N6 Ta1 W5 [#6], under biaxial strain of +1.6% in the (001) plane, other dimensions fixed
functional: r²SCAN
density of states N(E) averaged over approximately E$_{F}$ ± 0.4 eV: 0.450 states/eV per atom
total energy per atom referenced to zero strain: 13.02 meV/atom
mean in-plane normal stress in the tension-positive convention: 12.42 GPa

Nb2 Se7 Te1 W2 [#156]
functional: DFT-LDA
density of states N(E) averaged over approximately E$_{F}$ ± 0.4 eV: 0.408 states/eV per atom

Nb1 O8 Sn2 Zr1 [#115], in the NbZrTi$_{2}$O$_{8}$ lattice
functional: GGA-PBEsol
remark: doubtful
density of states N(E) averaged over approximately E$_{F}$ ± 0.4 eV: 0.239 states/eV per atom

MoZr2TiSi8 [Amm2]
functional: LAK
density of states N(E) averaged over approximately E$_{F}$ ± 0.4 eV: 0.399 states/eV per atom

Au1 Bi1 [#123]
functional: r²SCAN
density of states N(E) averaged over approximately E$_{F}$ ± 0.4 eV: 0.384 states/eV per atom

S1 Se3 Sn2 [#164]
functional: DFT-LDA
remark: doubtful
density of states N(E) averaged over approximately E$_{F}$ ± 0.4 eV: 0.403 states/eV per atom

Ta2Mo2GeSi7 [Imm2]
functional: AM05
density of states N(E) averaged over approximately E$_{F}$ ± 0.4 eV: 0.281 states/eV per atom

SrMn2As2 [P-3m1], no spin
functional: DFT-LDA
density of states N(E) averaged over approximately E$_{F}$ ± 0.4 eV: 1.122 states/eV per atom

Ge2 In1 Sb1 Te5 [#164]
functional: r²SCAN
density of states N(E) averaged over approximately E$_{F}$ ± 0.4 eV: 0.197 states/eV per atom

Ni3 O4 [#227]
functional: r²SCAN
density of states N(E) averaged over approximately E$_{F}$ ± 0.4 eV: 0.601 states/eV per atom

Ni2 O4 Zn1 [#227], (001)-layered antiferromagnetic order
functional: GGA-PBE
density of states N(E) averaged over approximately E$_{F}$ ± 0.4 eV: 0.572 states/eV per atom
maximum local spin moment: 0.756 Bohr magnetons
total energy minus that of the run with ferromagnetic starting moments: 24.49 meV per Ni atom

Au1 Ni2 Sn1 [#221]
functional: r²SCAN
density of states N(E) averaged over approximately E$_{F}$ ± 0.4 eV: 0.479 states/eV per atom
total-energy difference E − E(ordered Fm-3m): 54.27 meV/atom

In1 Mo6 S8 [#148], under biaxial strain of -2.25% in the (0001) plane, other dimensions fixed
functional: RPBE
remark: doubtful
density of states N(E) averaged over approximately E$_{F}$ ± 0.4 eV: 0.470 states/eV per atom

Mo1 S3 Se1 Ti1 [#156]
functional: r²SCAN
density of states N(E) averaged over approximately E$_{F}$ ± 0.4 eV: 0.219 states/eV per atom

Nb4AlN3 [P63/mmc]
functional: GGA-PBEsol
density of states N(E) averaged over approximately E$_{F}$ ± 0.4 eV: 0.408 states/eV per atom

As2 Ba1 Cu1 Fe1 [#22]
functional: GGA-PBE
density of states N(E) averaged over approximately E$_{F}$ ± 0.4 eV: 0.434 states/eV per atom
maximum local spin moment: 2.672 Bohr magnetons

Al5 Ir1 [#167], in the CoAl$_{5}$ lattice
functional: BLYP
density of states N(E) averaged over approximately E$_{F}$ ± 0.4 eV: 0.424 states/eV per atom

Chevrel-phase Mo$_{6}$SnS$_{8}$, under biaxial strain of +1.6% in the (10-10) plane, other dimensions fixed
functional: GGA-PBEsol
remark: doubtful
density of states N(E) averaged over approximately E$_{F}$ ± 0.4 eV: 0.480 states/eV per atom

Au2 Cu1 Sn3 [#12], +1.5% isotropic strain within the (001) plane
functional: DFT-LDA
density of states N(E) averaged over approximately E$_{F}$ ± 0.4 eV: 0.390 states/eV per atom

orthorhombic TiNiSi [Pnma], +2% biaxial strain in the (001) plane, other dimensions held
functional: r²SCAN
density of states N(E) averaged over approximately E$_{F}$ ± 0.4 eV: 0.502 states/eV per atom

gamma-nickel, NM calculation
functional: GGA-PBE
remark: doubtful
density of states N(E) averaged over approximately E$_{F}$ ± 0.4 eV: 2.107 states/eV per atom

Co1 P1 W1 [#62], pressurized to 6 GPa
functional: r²SCAN
density of states N(E) averaged over approximately E$_{F}$ ± 0.4 eV: 0.545 states/eV per atom

Si2CGe [Cm], +3% uniaxial strain along [100]
functional: r²SCAN
density of states N(E) averaged over approximately E$_{F}$ ± 0.4 eV: 0.186 states/eV per atom
total energy per atom referenced to zero strain: 8.100 meV/atom
stress along the uniaxial loading direction (positive for tension): 5.941 GPa

Ag6Cu6Sn3Sb [Pmm2], -3% biaxial strain in the (001) plane
functional: GGA-PBEsol
remark: doubtful
density of states N(E) averaged over approximately E$_{F}$ ± 0.4 eV: 0.256 states/eV per atom
total energy per atom referenced to zero strain: 8.376 meV/atom

Hf2SSe2Te [Cm], -1.2% uniaxial strain along [001]
functional: PBE+D3(BJ)
density of states N(E) averaged over approximately E$_{F}$ ± 0.4 eV: 0.155 states/eV per atom
total energy per atom referenced to zero strain: 1.253 meV/atom
stress along the uniaxial loading direction (positive for tension): -1.165 GPa

Cr1 Hf1 N3 Nb1 [#156]
functional: GGA-PBE
remark: not the ground state
density of states N(E) averaged over approximately E$_{F}$ ± 0.4 eV: 0.360 states/eV per atom
maximum local spin moment: 2.436 Bohr magnetons

Pt1 Si1 Zr1 [#93]
functional: GGA-PBEsol
density of states N(E) averaged over approximately E$_{F}$ ± 0.4 eV: 0.690 states/eV per atom

Ag2 Cu7 Ni1 Pt2 [#47], under biaxial strain of -3.6% in the (001) plane, other dimensions fixed
functional: GGA-PBEsol
density of states N(E) averaged over approximately E$_{F}$ ± 0.4 eV: 0.441 states/eV per atom
total energy per atom referenced to zero strain: 45.39 meV/atom
mean in-plane normal stress in the tension-positive convention: -17.00 GPa

Cs1 O6 Te2 [#227], in the CsSe$_{2}$O$_{6}$ lattice
functional: r²SCAN
density of states N(E) averaged over approximately E$_{F}$ ± 0.4 eV: 0.086 states/eV per atom

Ca2 Ni6 P5 [#139], +3% uniaxial deformation along [001]
functional: r²SCAN
density of states N(E) averaged over approximately E$_{F}$ ± 0.4 eV: 0.552 states/eV per atom

Ta4GaTe4Se4 [F-43m]
functional: LAK
remark: doubtful: the average over energy may be far from the value at the Fermi level itself, and can even change the other way
density of states N(E) averaged over approximately E$_{F}$ ± 0.4 eV: 0.584 states/eV per atom

orthorhombic tungsten telluride, +1% uniaxial deformation along [010]
functional: r2SCAN+D3(BJ)
density of states N(E) averaged over approximately E$_{F}$ ± 0.4 eV: 0.233 states/eV per atom
total energy per atom referenced to zero strain: 1.365 meV/atom
stress along the uniaxial loading direction (positive for tension): 1.556 GPa